Calculated properties

- Pt2TiS6 (R-3): rev-vdW-DF2 formation energy -0.74 eV per atom
- BaSrCaSnO (Pmmm), 3 + 3 superlattice: MACE-MPA-0+D3(BJ) (machine-learned potential) formation energy -1.61 eV per atom
- M'-type TaGdO4: r2SCAN (remark: doubtful: it includes the strain energy of another functional's geometry) formation energy -3.54 eV per atom
- BiInAu3Sb (Cmmm), 1/1 superlattice: SevenNet-0 (machine-learned potential) formation energy -0.04 eV per atom
- CoNbTa (P4/nbm), 2/2 superlattice: HSE06 (remark: doubtful: it includes the strain energy of another functional's geometry) formation energy -0.01 eV per atom
- RhCoCr4 (Pmma), 2/2 superlattice: r2SCAN (remark: doubtful: the cells may be in different spin or electronic states, so their differences needn't come from the stated change) formation energy 0.33 eV per atom
- BiNiRhSrSb (P4/nmm), 1/1 superlattice: HSE06 (remark: doubtful: it includes the strain energy of another functional's geometry) formation energy -0.64 eV per atom
- zircon-type VLuO4 (I41/amd): PBEsol formation energy -3.07 eV per atom
- PtTaSe4 (P-3m1), 1/1 superlattice: BEEF-vdW (remark: doubtful: it relaxed to a cell whose proportions differ from the given one's by over 8%) formation energy -0.52 eV per atom
- PdNiCuTa (Pmm2), 2/2 superlattice: PET-OMat-S (machine-learned potential) formation energy -0.23 eV per atom
- PtPdZrSi2 (I-4m2): BEEF-vdW formation energy -0.76 eV per atom
- Sb3Te2 (R-3m): SCAN (remark: doubtful: it includes the strain energy of another functional's geometry) formation energy -0.01 eV per atom
- AuCdPd4W2 (R-3m), 2/2 superlattice: PET-OMAD-S (machine-learned potential) formation energy -0.05 eV per atom
- ZrTaNbMoS8 (Pm), 2 + 2 superlattice: rev-vdW-DF2 formation energy -1.20 eV per atom
- A15 Cr3Si: mBEEF formation energy -0.08 eV per atom [observed: formation enthalpy -141.5 kJ/mol (298 K)]
- RbCN (R3m): SevenNet-l3i5 (machine-learned potential) formation energy -0.30 eV per atom [observed: RbCN (Fm-3m): formation enthalpy -117 kJ/mol, or -0.404 eV/atom (298.15 K)]